Crystal; Symmetry; Method; Remark; Formation energy from the elements [eV per atom]
FeNiC₂O₆; R-3; vdW-DF-cx; "not the ground state; doubtful: it includes the strain energy of another functional's geometry"; -1.34
Ru₂PtNiAl₄ intermetallic; R-3m; LDA; -; -0.81